When NbO2F (cubic, Pm-3m) is measured, the density is 4 g/cm³ (298 K). When NbO<sub>2</sub>F (niobium dioxyfluoride) (space group No. 38) is calculated with r2SCAN+rVV10, the mass per unit volume is 3.89 g/cm^3 and the cohesive energy (E<sub>coh</sub>) is 6.31 eV/atom. When MgTiSCl<sub>3</sub> (space group No. 7) is calculated with r2SCAN+U+rVV10, the mass per unit volume is 2.67 g/cm^3 and the ΔE vs. competing phases is 33 meV/atom. We ran GGA-PBE on Ca2BN2(N3) (space group R-3m) and found that its mass per unit volume is 2.12 g/cm^3, its ΔE vs. competing phases is 21 meV/atom and its cohesive energy (E<sub>coh</sub>) is 5.29 eV/atom. When triclinic BiAsI2Br4 (space group P-1) is calculated with r2SCAN+D4, the mass per unit volume is 4.85 g/cm^3. When Cr<sub>2</sub>WMoO<sub>8</sub> (space group No. 5) is calculated with r²SCAN, the mass per unit volume is 6.89 g/cm^3, the ΔE vs. competing phases is 174 meV/atom and the cohesive energy (E<sub>coh</sub>) is 5.76 eV/atom. We ran r²SCAN on Sc<sub>3</sub>TiNi<sub>2</sub> (space group No. 227) and found that its mass per unit volume is 4.80 g/cm^3, its ΔE vs. competing phases is -14 meV/atom, its cohesive energy (E<sub>coh</sub>) is 4.71 eV/atom and its density of states at the Fermi level is 0.63 per eV per atom. We ran r²SCAN on Ni(CN)Cl (space group No. 71) and found that its mass per unit volume is 2.83 g/cm^3, its ΔE vs. competing phases is 300 meV/atom and its cohesive energy (E<sub>coh</sub>) is 4.70 eV/atom. As measured, Na2Ca2(CO3)3 (Amm2) has a density of 2.6 g/cm³ (shortite, printed as specific gravity). We ran GGA-PBE on Na2Ca2(CO3)3 (space group Amm2) and found that its mass per unit volume is 2.53 g/cm^3, its ΔE vs. competing phases is -8 meV/atom and its cohesive energy (E<sub>coh</sub>) is 5.68 eV/atom.